Computed values

Within RPBE//r2SCAN+rVV10, the reaction O-H* + Si(NCO)4 → O-Si(NCO)3* + HNCO (first ligand exchange) on hydroxylated α-Al2O3(0001) with 15.3 bridging OH per nm² (1.37 nm² cell) (remark: not checked against measurements) is found to have an adsorption energy before reaction (negative if bound) of 0.33 eV, a reaction energy (from the separated reactants to the separated products) of 0.38 eV, a reaction energy (from the separated reactants to the separated products, at the best site found) of 0.36 eV, a reaction energy (from the separated reactants to the adsorbed products, before desorption) of 0.43 eV and a desorption energy of the gaseous product of -0.05 eV.
The Ge–vacancy pair (Ge_Ni–Vac_Ni) in fcc nickel (in the lowest form on its migration path) was studied in RPBE (remark: this method missed its lab check), where its relaxation volume equals -1.8 Å³.
An O atom (neighbours Ga at 1.85 Å (which has 4 O), Ga at 1.87 Å (4 O), Ga at 1.97 Å (5 O)) (the lower in initial-state shift of 2 such) in amorphous Ga-Zn-O with Ga:Zn = 2:1 (defect-free, quenched sample 3) was studied in r2SCAN ΔSCF (remark: not checked against measurements; a learned potential made the glass), where its core-level O 1s binding-energy shift (relative to its element's mean in the defect-free film) equals 0.28 eV.
Within HSE06 + transition-state theory with r2SCAN prefactors, a molecule of N2 occupying an interstice in an amorphous oxide of In and Zn in the atomic ratio 1:1 (mean over sites beside voids) (remark: a learned potential made the glass; not checked against measurements; a lower hop is often missed; one hop doesn't show how mobile it is) is found to have a log10 of the lowest-barrier hop's rate per second (charge 0, N2 moves to another place, at 100 °C) of -8.6, a log10 of the lowest-barrier hop's rate per second (charge 0, N2 moves to another place, at 250 °C) of -2.4 and a log10 of the lowest-barrier hop's rate per second (charge 0, N2 moves to another place, at 400 °C) of 1.0.
C on O's site next to Ge on Zr's site in monoclinic ZrO2 (P21/c) (charge +4, at a 3-fold site of O, C1 symmetry, local vibrational mode: the highest of 3, mainly a stretch of O-C) was studied in PBEsol at r2SCAN's lattice (remark: its lab check passed, but had no case like this), where its harmonic wavenumber equals 1508 cm-1.
An F atom (bonded to 3 La of the surface) of reacted ClF3 (split into ClF2 (on La) and F (on La)) on hydroxylated (0001) surface of hexagonal La2O3 with 10.0 OH groups per nm² (coverage 0.83 per nm²) was studied in r2SCAN ΔSCF on r2SCAN+rVV10 geometries (remark: not checked against measurements; one of several forms of this termination; the surface is metastable, as it has a lower form; other products may be lower; a little less sure, as it converged slowly), where its core-level F 1s binding-energy shift (relative to F bonded to Cl in gaseous ClF3, a mean over 3 such atoms) equals -5.67 eV and its final-state (screening) part of the F 1s shift (relative to F bonded to Cl in gaseous ClF3, a mean over 3 such atoms) equals -1.38 eV.
Within optB88-vdW//rev-vdW-DF2, HCOOH(ads) → HCO(ads) + OH(ads) on O-covered Ru(0001), initial O coverage 9.8 atoms nm⁻² (1.02 nm² cell) (remark: the same calculation in rev-vdW-DF2 missed its lab check on clean surfaces' barriers; the barrier may be too high, as the path starts above the reactants' lowest state; the layer rearranges into a higher form than its reference, and a lower one may exist; any barrier to entering the layer is left out) is found to have an energy of the transition state relative to the gas-phase reactant of -0.09 eV.
Within transition-state theory on RPBE with PBEsol's prefactor, a single Zn adatom at a close-packed step of Rh(100) (remark: the same calculation in r2SCAN+rVV10 missed its lab check on barriers; the prefactor is assumed, and may be tenfold off) is found to have a rate per path of descending the step by exchange (25 °C) of 4.6e-09 s⁻¹, a rate per path of descending the step by exchange (100 °C) of 7.5e-05 s⁻¹, a rate per path of descending the step by exchange (250 °C) of 4.7 s⁻¹ and a rate per path of descending the step by exchange (400 °C) of 2200 s⁻¹.
TiO2:Gd,Ta (rutile, 1 Gd_Ti + 1 Ta_Ti in 16 f.u.) (lowest arrangement found, stress-free, space group Cm, the ideal rutile cell's axes a ≤ b, single domain at 0 K and fixed strain) was studied in DFT-PBEsol (remark: the same calculation in r2SCAN+rVV10 missed its lab check; the rutile cell can't hold a distortion that may lower it; functionals disagree on how polar it is; the cell is polar, so this may be a frozen ferroelectric's response; undoped rutile TiO2 comes out much too soft), where its permittivity between fields of ±1 MV/cm (along b) equals 261, its polarization induced by 1 MV/cm (along b, in the stiffer sense) equals 20.98 μC/cm², its energy density stored at 1 MV/cm (along b, in the stiffer sense) equals 10.52 J/cm³, its polarization induced by 1 MV/cm (along b, in the softer sense) equals 25.07 μC/cm² and its energy density stored at 1 MV/cm (along b, in the softer sense) equals 12.43 J/cm³.
An N atom (in NH; bonded to H, and to 3 Pt of the surface) of the adsorbed product of the step NH2* → NH* + H* (earlier: NH2 is adsorbed alone) on bare Pt(111) surface (coverage 0.94 per nm²) was studied in RPBE ΔSCF on r2SCAN+rVV10 geometries (remark: not checked against measurements; the program warned about the relaxation's electronic state; the product may have lower forms), where its core-level N 1s binding-energy shift (relative to N bonded to 3 H in gaseous NH3, after adding the adsorbate-free surface's work function) equals -1.85 eV.
The B-Sc pair (B_C–Sc_Si) in 4H-carborundum (4H polytype, charge -1, spin 1/2, on the hexagonal site of C and the quasi-cubic site of Si, about Cs symmetry, nucleus: Si with 4 C at 1.88 to 1.89 Å, 3.28 Å from the atom with the most spin) was studied in PBEsol on HSE06 geometries (remark: the isotropic part lacks core polarization), where its isotropic ²⁹Si hyperfine coupling a equals -16.4 MHz and its axial ²⁹Si hyperfine coupling b (A∥ = a + 2b) equals -0.69 MHz.
The band of the rock of CH3 bonded to Si (mixed with the antisymmetric Si-C stretch of CH3 bonded to Si; the 2nd highest in wavenumber of 3 such; 2 modes per cell) at the reacting site after the step SiMe3(NMe2) → SiMe3* + NMe2* on bare InAs(110) (1.6 nm² cell) was studied in DFT-PBEsol (remark: not checked against measurements; the product may have lower forms; rough, from few k-points), where its infrared intensity (per cell, summed over both in-plane directions) equals 19 km/mol.
Within DFT-r2SCAN, an O atom (of a hydroxyl; neighbours Ga at 1.92 Å (which has 4 O), In at 2.13 Å (6 O); H at 0.976 Å; 0.98 Å from the defect) at interstitial H (charge +1; as a hydroxyl; nearest metals Ga at 2.5 Å, In at 2.6 Å, Ga at 2.7 Å, Ga at 2.8 Å and In at 3.2 Å) in amorphous In-Ga-O with In:Ga = 1:2 (remark: such values missed their lab check; a learned potential made the glass) is found to have a quadrupole coupling C_Q of ¹⁷O of 6.89 MHz and a field-gradient asymmetry η of 0.76.
Within HISS, interstitial O near the interface of SiO2 on Si3N4 (3.0 Å into the amorphous SiO2 from interface 1, bonded to 2 Si at charge 0, bonded to 2 Si at charge -2, Fermi level at the VBM of amorphous Si3N4, against O2 molecules) (remark: one site in one model; its depth differs with its charge; not checked against measurements) is found to have a formation energy (charge -1) of 3.09 eV.
Within HSE06 on r2SCAN geometries, a hydroxyl's O at an O vacancy holding two H (charge +2) in amorphous mixed oxide of indium, gallium and zinc in the atomic proportions 3:1:1 (remark: such values missed their lab check; a learned potential made the glass; some sites include a lasting rearrangement of the glass) is found to have a size of the quadrupole coupling C_Q of ¹⁷O (mean over 8 sites) of 5.40 MHz, a size of the quadrupole coupling C_Q of ¹⁷O (lowest of 8 sites) of 3.57 MHz, a size of the quadrupole coupling C_Q of ¹⁷O (highest of 8 sites) of 6.65 MHz and a scatter (1σ) of the size of the quadrupole coupling C_Q of ¹⁷O (over 8 sites) of 0.97 MHz.
an isolated slab with 6 metal-atom layers built from bulk ferroelectric Pca21 ZrO2 in the (111) orientation (polar axis c, with 1 × (OH⁻ added on the positive face and H⁺ added on the negative face), doped with 1 Sr for Zr and 1 O vacancy per 46 Å² cell, dopants in the outermost cation layer at the polarization's negative face) was studied in PBEsol on r2SCAN+rVV10 geometries (remark: not checked against measurements; includes a lasting rearrangement of the host), where its solution energy (taking up rock-salt SrO and giving off monoclinic ZrO2) equals -1.292 eV per Sr.
The reaction H(g) → H(surface) on initially bare Ir(111), after adsorbing 15.7 H per nm² (0.76 nm² cell) was studied in RPBE//r2SCAN+rVV10 (remark: r2SCAN+rVV10 missed its lab check), where its mean reaction energy (from zero up to this coverage) equals -2.59 eV.
The recoil ejection of HfF from the surface of amorphous HfO2 with 6.7 OH per 100 Å², then with 0.8 OH per 100 Å² replaced by F (kick along the outward normal to the group HfF as a whole, which has 6 Hf-O bonds to the surface and whose Hf lies 1.67 Å below the highest atom, 1.19 nm² cell at 0 K, one trajectory after a recoil of 15.4 eV, the departing fragment being the kicked atoms with any ligands that hung on them, less any that have broken away) was studied in r2SCAN molecular dynamics (remark: may be off, as the trajectory didn't conserve energy well; a learned potential made the glass), where its force pulling the departing fragment back (at 137.63 fs) equals 1.25 eV/Å, its force pulling the departing fragment back (at 170.62 fs) equals -1.94 eV/Å, its force pulling the departing fragment back (at 200.13 fs) equals -0.34 eV/Å, its force pulling the departing fragment back (at 228.26 fs) equals 1.44 eV/Å and its force pulling the departing fragment back (at 258.12 fs) equals -0.39 eV/Å.
a near-interface Si dangling bond with three Si back-bonds at HfSiO4/Si(001) (0.5 Å into the Si from interface 2, the lower (001) face of Si against HfSiO4, total charge 0, reaction: Si• + HF → Si-F + H) was studied in r2SCAN+rVV10 + transition-state theory with a kT/h prefactor (remark: one path at one site in one model; the released atom ends up bonded, not free; not checked against measurements), where its log10 of the zero-point-corrected forward rate per second (at 125 °C) equals -2.8, its log10 of the zero-point-corrected forward rate per second (at 400 °C) equals 3.8, its log10 of the zero-point-corrected reverse rate per second (at 125 °C) equals -7.4 and its log10 of the zero-point-corrected reverse rate per second (at 400 °C) equals 1.2.
The reaction Cl* + SiH3* → SiH3Cl (ligand's removal by a reducing agent's fragment; following SiH3Cl → SiH3* + Cl*; the grafted Si is bonded to three Cu of the surface) on pristine Cu(111) surface (0.88 nm² cell) was studied in rev-vdW-DF2//r2SCAN+rVV10 (remark: not checked against measurements), where its reaction energy (to the separated products) equals 0.84 eV, its reaction energy (to the adsorbed products, before desorption) equals 0.54 eV and its desorption energy of the gaseous product equals 0.30 eV.
An interstitial Au atom in ordered Mg0.75Cd0.25Te (P-43m) (an ordered alloy) was studied in r2SCAN+rVV10, where its distance from the Au atom to its nearest neighbour, Mg (charge -1) equals 2.62 Å.
The C-Mg pair (C_O–Mg_Si) in quartz (silicon(IV) oxide) (P3221) (in its lowest form at each charge) was studied in DFT-HSE06 (remark: depends on the cell's size; the spin is unsure; the supercell may bias an open shell's anisotropy; it may have changed its form; not checked against measurements), where its transition level above the valence band top at +2% biaxial strain in the (001) plane (+1/0) equals 4.096 eV.
The Ga-S pair (Ga_Al–S_N) in wurtzite aluminium nitride (P63mc) (charge +1, atom: Al with 3 N at 1.85 Å and 1 S at 2.26 Å, 2.3 Å from the defect) was studied in HSE06 ΔSCF on r2SCAN geometries (remark: such values missed their lab check, which had only other elements), where its core-level Al 2p binding-energy shift (relative to the perfect crystal) equals 0.71 eV.
Within DFT-HSE06, an Ag-on-Zr substitution in orthorhombic perovskite lead(II) zirconate (Pbam) is found to have a zero phonon line (electron capture at charge -2) of 2.94 eV, a relaxation energy (electron capture at charge -2) of 1.36 eV, a mean phonon energy (electron capture at charge -2) of 54 meV, a classical barrier to nonradiative capture (electron capture at charge -2) of 0.46 eV, an emission peak if radiative (electron capture at charge -2) of 1.58 eV and an emission width at 300 K (electron capture at charge -2) of 0.72 eV.